DFT results

r2SCAN+D4 predicts that a neutral Br-site vacancy (site 2 of 2) in CsK2Br3 [Immm] (30 atoms per supercell) has a net spin moment of the cell of 1 μB and a largest spin moment on one atom of 0.024 μB.

r2SCAN+rVV10 predicts that Co replacing In in In2Si2O7 (indium disilicate) [Fd-3m] (1 in every 8 substituted) has a net spin moment of the cell of 4 μB and a largest spin moment on one atom of 2.937 μB.